DFT results

Crystal, Space group, System, Functional, Remark, Result
Ge3Si, R3m, +1.2% equibiaxial strain in (11-20), GFN1-xTB (tight binding), -, lowest q = 0 optical phonon frequency ν_opt (minus sign if imaginary) 59.50 cm⁻¹
NbMoCSi, P3m1, -, MACE-MPA-0 (machine-learned potential), -, lowest q = 0 optical phonon frequency ν_opt (minus sign if imaginary) 119.0 cm⁻¹
In2AlP2Sb, I-4m2, +1.5% equibiaxial strain in (001), PBE, -, lowest q = 0 optical phonon frequency ν_opt (minus sign if imaginary) 43.35 cm⁻¹
Zr3InN4, Pm-3m, -, SevenNet-l3i5 (machine-learned potential), -, lowest q = 0 optical phonon frequency ν_opt (minus sign if imaginary) 122.5 cm⁻¹
BiBa2NbO6, P4/mmm, -, MACE-MPA-0 (machine-learned potential), -, lowest q = 0 optical phonon frequency ν_opt (minus sign if imaginary) -255.9 cm⁻¹
In5P2As2Sb, Imm2, -, GFN1-xTB (tight binding), -, lowest q = 0 optical phonon frequency ν_opt (minus sign if imaginary) -25.86 cm⁻¹
TaIrO4, Cmmm, -, r²SCAN, -, lowest q = 0 optical phonon frequency ν_opt (minus sign if imaginary) -34.28 cm⁻¹
Mg2ZrTiO6, P4/mmm, -, SevenNet-0 (machine-learned potential), -, lowest q = 0 optical phonon frequency ν_opt (minus sign if imaginary) -282.0 cm⁻¹
MgZnO2, P3m1, -, PBE, -, lowest q = 0 optical phonon frequency ν_opt (minus sign if imaginary) 129.8 cm⁻¹; average electronic part of the relative permittivity 3.770
Ag5InSnSb, Pmm2, -, PET-OMAD-S (machine-learned potential), -, lowest q = 0 optical phonon frequency ν_opt (minus sign if imaginary) 45.39 cm⁻¹
LiAg2, P6/mmm, -, r²SCAN, -, lowest q = 0 optical phonon frequency ν_opt (minus sign if imaginary) -55.90 cm⁻¹
KLaZr2O6, Amm2, -, MACE-MPA-0 (machine-learned potential), -, lowest q = 0 optical phonon frequency ν_opt (minus sign if imaginary) -35.03 cm⁻¹
hcp Tb, P63/mmc, -, SevenNet-0 (machine-learned potential), -, lowest q = 0 optical phonon frequency ν_opt (minus sign if imaginary) 41.65 cm⁻¹
SiO2, P6322, at 4 gigapascals, PBE, doubtful, lowest q = 0 optical phonon frequency ν_opt (minus sign if imaginary) -54.38 cm⁻¹
BaN2, I4/mmm, -, PBE, -, lowest q = 0 optical phonon frequency ν_opt (minus sign if imaginary) 204.5 cm⁻¹
K2PdC2, P-3m1, uniaxial strain ∥ [0001]: +1.2%, PBE, -, lowest q = 0 optical phonon frequency ν_opt (minus sign if imaginary) 53.78 cm⁻¹
Ge5Si, Imm2, uniaxial strain ∥ [100]: -2%, PET-MAD-S 1.6 (machine-learned potential), -, lowest q = 0 optical phonon frequency ν_opt (minus sign if imaginary) 80.86 cm⁻¹
ZrCoNiSi2, I-4m2, -, SevenNet-0 (machine-learned potential), -, lowest q = 0 optical phonon frequency ν_opt (minus sign if imaginary) 123.3 cm⁻¹
SnSi7, R3, at the lattice parameters of GeSi7, PBE, -, lowest q = 0 optical phonon frequency ν_opt (minus sign if imaginary) 89.92 cm⁻¹
Ag2PbSi, P63/mmc, -, MACE-MPA-0 (machine-learned potential), -, lowest q = 0 optical phonon frequency ν_opt (minus sign if imaginary) -120.9 cm⁻¹
Ga2B2N3P, P3m1, -, PET-OMat-S (machine-learned potential), -, lowest q = 0 optical phonon frequency ν_opt (minus sign if imaginary) 65.99 cm⁻¹
HfS2, -, sheet, PBE+D3(BJ), -, lowest q = 0 optical phonon frequency ν_opt (minus sign if imaginary) 145.4 cm⁻¹
LaAlO3, I4/mcm, uniaxial strain ∥ [001]: -1.5%, PBE, -, lowest q = 0 optical phonon frequency ν_opt (minus sign if imaginary) -67.32 cm⁻¹
PbMgSSe, R3m, -, PBE, -, lowest q = 0 optical phonon frequency ν_opt (minus sign if imaginary) 37.79 cm⁻¹; average electronic part of the relative permittivity 6.866; static refractive index n(0) averaged over directions 2.620; refractive index difference ne − no -0.008